DFT results

Formula, Symmetry, Case, Theory, Remark, Formation energy [eV per atom]
CdZn2S3, R3m, -, PBEsol, -, -0.74
orthorhombic SrMg2O3, "Immm, No. 71", -, r2SCAN+D3(BJ)-ATM, -, -2.96
rhombohedral lithium hafnium chloride, "R-3, No. 148", "nanosheet, 1 layer", rVV10, -, -2.00
hexagonal MoPt3Pd3, "P63/m, No. 176", -, vdW-DF3-opt2, -, -0.20
cubic antiperovskite Ba3SnO, -, -, r2SCAN+D3(BJ), -, -1.67
rhombohedral Ti3Si4C7, "R3m, No. 160", -, r2SCAN+D3(BJ)-ATM+SOC, -, -0.28
Au2GeBi2, P-1, -, MACE-MPA-0 (machine-learned potential), -, 0.00
tetragonal RhAu2Zn3, "P4/mmm, No. 123", -, r²SCAN, -, -0.32
monoclinic Pt2ZnSi2, "C2/m, No. 12", -, r²SCAN, -, -0.54
LaIr2, Fd-3m, -, HSE06, -, -0.79
triclinic ordered PtSn0.25Ge0.75Se, "P1, No. 1", -, rMS-RPBEl, doubtful: it includes the strain energy of another functional's geometry, -0.51
orthorhombic Pd6Au5In, "Immm, No. 71", -, HSE06, doubtful: it includes the strain energy of another functional's geometry, -0.31